GaAl3P4 in P-43m, Mn on Ga's site, an ordered alloy by r2SCAN → number of unpaired electrons (q = +1) 3, number of unpaired electrons (q = 0) 4, number of unpaired electrons (q = -1) 5, local magnetic moment on the Mn atom in charge state +1, within its PAW sphere 3.42 μ_B, local magnetic moment on the Mn atom in charge state 0, within its PAW sphere 3.82 μ_B, local magnetic moment on the Mn atom in charge state -1, within its PAW sphere 4.19 μ_B
Al8SbAs7 in F-43m, Nb substituting for Al (Nb_Al), an ordered alloy, on the 16e site with 4 As neighbours at a mean 2.48 Å by r2SCAN (remark: the spin is unsure) → number of unpaired electrons (q = +2) 0.0, number of unpaired electrons (q = +1) 1, number of unpaired electrons (q = 0) 2, local magnetic moment on the Nb atom in charge state +1, within its PAW sphere 0.78 μ_B, local magnetic moment on the Nb atom in charge state 0, within its PAW sphere 1.39 μ_B
Zn4SeS3 in P-43m, Ge substituting for S (Ge_S), an ordered alloy by r2SCAN (remark: the spin is unsure) → number of unpaired electrons (q = +4) 0.0, number of unpaired electrons (q = 0) 2, number of unpaired electrons (q = -1) 1, number of unpaired electrons (q = -2) 0.0, local magnetic moment on the Ge atom in charge state 0, within its PAW sphere 0.54 μ_B, local magnetic moment on the Ge atom in charge state -1, within its PAW sphere 0.26 μ_B
B-Nb2O5 in C2/c, interstitial Ar by r2SCAN (remark: the spin is unsure; a lower state may be missing) → number of unpaired electrons (q = +4) 0.0, number of unpaired electrons (q = 0) 0.0
AlGa3P4 in P-43m, Re substituting for Ga (Re_Ga), an ordered alloy by r2SCAN (remark: the spin is unsure) → number of unpaired electrons (q = +2) 2, number of unpaired electrons (q = +1) 1, number of unpaired electrons (q = 0) 0.0, number of unpaired electrons (q = -1) 1, local magnetic moment on the Re atom in charge state +2, within its PAW sphere 1.32 μ_B, local magnetic moment on the Re atom in charge state +1, within its PAW sphere 0.71 μ_B
α-Si3N4 in P31c, Ce on Si's site, on the 6c site with 4 N neighbours at a mean 1.74 Å by r2SCAN (remark: the spin is unsure) → number of unpaired electrons (q = +2) 0.0, local magnetic moment on the Ce atom in charge state +1, within its PAW sphere 0.00 μ_B
GaAl7N8 in Cm, Se on N's site, an ordered alloy, on the 4b site with 3 Al + 1 Ga neighbours at a mean 1.90 Å by r2SCAN (remark: a lower state may be missing) → number of unpaired electrons (q = +1) 0.0, number of unpaired electrons (q = 0) 1
Al7BN8 in Cm, Pd substituting for B (Pd_B), an ordered alloy by r2SCAN (remark: the spin is unsure) → number of unpaired electrons (q = +2) 1, number of unpaired electrons (q = +1) 2, number of unpaired electrons (q = -2) 1, number of unpaired electrons (q = -3) 0.0, local magnetic moment on the Pd atom in charge state +2, within its PAW sphere 0.38 μ_B, local magnetic moment on the Pd atom in charge state +1, within its PAW sphere 0.79 μ_B
CdMg3Te4 in P-43m, Sb substituting for Mg (Sb_Mg), an ordered alloy by r²SCAN+rVV10 → number of unpaired electrons (q = +2) 1, number of unpaired electrons (q = +1) 0.0, number of unpaired electrons (q = 0) 1, number of unpaired electrons (q = -1) 0.0, local magnetic moment on the Sb atom in charge state +2, within its PAW sphere 0.06 μ_B, local magnetic moment on the Sb atom in charge state 0, within its PAW sphere 0.30 μ_B
ZrSiO4 in I41/amd, Ag on Si's site by r2SCAN (remark: the spin is unsure) → number of unpaired electrons (q = +2) 1, number of unpaired electrons (q = 0) 1, number of unpaired electrons (q = -1) 0.0, number of unpaired electrons (q = -2) 1, number of unpaired electrons (q = -3) 0.0
luzonite AlGa3As4, Sb substituting for Al (Sb_Al), an ordered alloy by r2SCAN → number of unpaired electrons (q = +2) 0.0, number of unpaired electrons (q = +1) 1, number of unpaired electrons (q = 0) 0.0, local magnetic moment on the Sb atom in charge state +1, within its PAW sphere 0.08 μ_B
AlGaSb2 in P-4m2, Rh substituting for Ga (Rh_Ga), an ordered alloy by r²SCAN+rVV10 (remark: the spin is unsure; a lower state may be missing) → number of unpaired electrons (q = +1) 1, local magnetic moment on the Rh atom in charge state +1, within its PAW sphere 0.36 μ_B